When the band of the Hf-N stretch of N bonded to two C and Hf (mixed with the rock of CH3 bonded to N; one mode per cell) at the reacting site after the step O-Hf(C5H5)(NMe2)2* → O-HfH(C5H5)(NMe2)* + MeN=CH2 (earlier: HfCp(NMe2)3 binds at O-H and loses NMe2 as HNMe2) on low-cristobalite SiO2(101) (single-silanol coverage: 4.9 nm⁻²) (cell area 1.6 nm²) is calculated with r2SCAN+rVV10 (remark: such values missed their lab check in r2SCAN+rVV10; the product may have lower forms), the harmonic wavenumber is 541 cm-1 and the harmonic wavenumber with D in place of H is 480 cm-1.
When H substituting for As (H_As) in InAs (q = +2, off-site relaxation to a geometry resembling H_i + neighboring vacancy) is calculated with GGA-PBEsol (remark: the host's gap nearly or wholly closes in this functional), the stretching force constant between H and In (the 2 nearest In among the neighbors of H and of its starting site) is 0.7 eV/Å² and the stretching force constant between H and In (the 3rd to 4th nearest In among the neighbors of H and of its starting site) is -0.2 eV/Å².
We ran transition-state theory on r2SCAN+rVV10 on the reaction O-[C3H9Si]* + Hf(NMe2)4 → O-Hf(NMe2)3* + [C3H9Si]NMe2 (Hf(NMe2)4 = tetrakis(dimethylamido)hafnium) at a full inhibitor layer of (dimethylamino)trimethylsilane (bound by SiMe3(NMe2) + H* → SiC3H9* + C2H7N; 2.7 per nm²) on amorphous Al2O3 with 7.2 OH/nm² (1.11 nm² supercell, gas pressure 10 Pa) (remark: not checked against measurements; from a constrained structure, not a true saddle; one patch of a glass that a learned potential made; the slab has a lower form; the true top may be higher; with estimated vibrations) and found that its log10 of the prefactor of the reaction from the adsorbed state in s⁻¹ (250 °C) is 9.9 and its log10 of the rate constant of the reaction from the adsorbed state in s⁻¹ (250 °C) is -12.0.
When HgCsBr3 (Pm-3m) (crystal structure from r2SCAN) is calculated with LAK + Boltzmann transport with a constant relaxation time (remark: the same calculation in r2SCAN missed its lab check on Hall coefficients for a constant mean free path; without dispersion, so weakly bound layers or chains may lie too far apart; its Fermi surface is small, so slight doping could change this greatly; the mean Hall coefficient's sign depends on the scattering that is assumed), the ordinary weak-field Hall coefficient at 295 K (negative if electron-like) is -320 ×10⁻¹⁰ m³/C.
We ran rev-vdW-DF2//r2SCAN+rVV10 on HCl on amorphous Ta2O5 with 4.7 OH/nm² (molecular adsorbate, areal density 0.79 nm⁻²) (remark: not checked against measurements; one small patch, and a learned potential made the glass; the surface is metastable, as it has a lower form; at best metastable, as a reacted form is lower in r2SCAN+rVV10) and found that its adsorption energy (negative if bound) is -0.44 eV.
When a freestanding HfO2 membrane with (111) faces and 5 cation layers, derived from the polar oIII polymorph (Pca2_1) (polar c axis, OH⁻ groups added to the positive face and H⁺ ions to the negative face, 2 of each per 45 Å² surface cell) is calculated with one-shot HSE06 on r2SCAN+rVV10 orbitals and geometries (remark: not checked against measurements; includes the effect of the field from its faces' net charge), the excess energy per surface area (mean of both faces, relative to the crystal and free H2O at 0 K) is 0.810 J/m², the energy relative to the bulk monoclinic (P21/c) phase and free H2O at 0 K is 299.0 meV per cation and the energy change from the bare film (per pair of charges put on the faces, taking up H2O, negative if favorable) is -1.533 eV.
When Gd substituting for Ga (Gd_Ga) in α-Ga2O3 (chemical potentials referenced to the elemental phases) is calculated with rev-vdW-DF2 with HSE06 band edges (remark: the guest's 4f shell is frozen; not checked against measurements), the formation energy with Fermi level in mid gap is -2.30 eV and the most stable charge with Fermi level in mid gap is 0.00 e.
We ran HSE06-D3(BJ)//r2SCAN+rVV10 on the etch step (*Ge)2SiF2 + F(g) → (*Ge)SiF3 + *Ge• (F• breaking the Si-Ge back bond, from the Si side; once the site has reacted with 1 F2; Ge in place of two of the site's Si neighbours) on Si(100)(2×1)-F, one F atop each dimer atom (1.18 nm² surface cell) (remark: not checked against measurements; the path was followed in a higher electronic state) and found that its reaction energy (from the separated reactants to the product) is -3.96 eV.
We ran RPBE ΔSCF on r2SCAN+rVV10 geometries on a surface Mo atom (bonded to 10 Mo, and to P of the adsorbate; level with the adsorbate-free surface's top heavy atom; one of 2 alike) beside reacted PCl3 (split into P (on Mo) and 3 × Cl (on Mo)) on clean Mo(110) (adsorption density 0.89 nm⁻²) (remark: its lab check passed, but had no case like this; other products may be lower) and found that its core-level Mo 3d5/2 binding energy (from the Fermi level, calibrated to one measured line) is 227.70 eV and its core-level Mo 3d5/2 binding-energy shift (relative to the substrate's own line) is -0.20 eV.
We ran harmonic transition-state theory on rev-vdW-DF2 on SiH4(ads) → SiH3(ads) + H(ads) on TiSi2(111) (C54 phase, Si termination, Cl precoverage 10.3 nm⁻²) (surface cell area 1.36 nm²) (remark: this method missed its lab check on clean surfaces' barriers; the surface itself rearranges; the layer rearranges into a lower form than its reference; the layer has a lower arrangement that the search missed; counts from the reactant's rearranged layer; the top may be too high, as its layer is in a higher form than the reactant's; may include a further rebuilding of the surface) and found that its log10 of the forward rate constant in s⁻¹ (200 °C) is 0.3, its log10 of the forward rate constant in s⁻¹ (300 °C) is 2.0 and its log10 of the forward rate constant in s⁻¹ (400 °C) is 3.2.
When Ga-substituted wurtzite Al0.67Sc0.33N (16.7% cation-site substitution) ((0001) film, +2% biaxial strain, one Al24Sc16Ga8N48 SQS, single-domain) is calculated with r2SCAN+rVV10 (remark: not checked against measurements), the elastic constant C11 is 289 GPa, the elastic constant C12 is 137 GPa, the elastic constant C13 is 126 GPa, the elastic constant C33 is 174 GPa and the elastic constant C44 is 110 GPa.
When polar o-HfO2 with 6.25% of the cations replaced by Be and 3.12% of the O sites left vacant as compensation (stress-free, one Hf30Be2O62 SQS, most favourable unconstrained ferroelectric reversal path identified in a cell of 32 f.u.) is calculated with r2SCAN+rVV10, the volume per cation site (at the transition state) is 33.03 Å³ and the calculated band gap (at the transition state) is 4.84 eV.
We ran a collision-limit estimate on ωB97M(2)//PBE0-D3(BJ) on the gas-phase reaction Ti(OMe)3(OSiMe3) → Ti(OMe)3 + OSiMe3 (remark: not checked against measurements) and found that its log10 of an upper bound on the high-pressure rate constant in s⁻¹ (200 °C) is -31.3, its log10 of an upper bound on the high-pressure rate constant in s⁻¹ (300 °C) is -22.1 and its log10 of an upper bound on the high-pressure rate constant in s⁻¹ (400 °C) is -15.6.
When the (0001) intrinsic stacking fault with ...ABABCBCB... stacking in GaN (P6_3mc) (hole concentration 10×10²⁰ cm⁻³) is calculated with r2SCAN meta-GGA (remark: not checked against measurements), the fault energy is 25.3 mJ/m².
We ran r2SCAN+rVV10 on polar orthorhombic (Pca21) Hf0.5Zr0.5O2 with Ga on 6.25% of the cation sites and compensating vacancies on 1.56% of the O sites ((001) film at -3% biaxial strain, one quasi-random Hf15Zr15Ga2O63 cell) and found that its volume per cation site is 31.99 Å³, its mean polar displacement of the anions from their fluorite sites is 0.269 Å and its mean in-plane stress (positive if tensile) is -14.8 GPa.
We ran LAK on r2SCAN geometries on a Zn atom (bonded to 5 O; 2.95 Å from the defect) at interstitial H (charge -1; as a hydroxyl; nearest metals Zn at 2.4 Å, Ga at 2.5 Å, In at 2.6 Å, In at 2.7 Å and Zn at 3.0 Å) in a-InGaZnO4 (cooling rate 3 K/ps) (remark: such values missed their lab check; a learned potential made the glass; it may ionize in a larger cell; metals trap two of the electrons, and in HSE06 such forms are almost never as stable as charge +1; includes a lasting rearrangement of the glass) and found that its quadrupole coupling C_Q of ⁶⁷Zn is -27.7 MHz.